crystal & space group & case & functional & average DOS within approximately ±0.4 eV of the Fermi level [states/eV per atom] \\
\hline
A15 Mo3Os & Pm-3n & Au substituting for Os, 1 in 8 & r2SCAN+rVV10 & 0.906 \\
KHg$_{2}$ & No. 74 & neutral interstitial mercury, 24 atoms/cell & DFT-r2SCAN & 0.440 \\